DFT results

compound; case; functional; remark; shortest bond length F-Ru (to the surface) [Å]; longest bond length F-Ru (to the surface) [Å]; height above the adsorbate-free surface's top heavy atom [Å]
Ru(0001) (clean surface); "F atom (bonded to 3 Ru of the surface; one of 3 alike) of reacted SF6 (split into F3S (on Ru) and 3 × F (on Ru)), θ = 0.99 nm⁻²"; r²SCAN+rVV10; other products may be lower; 2.21; 2.28; 1.7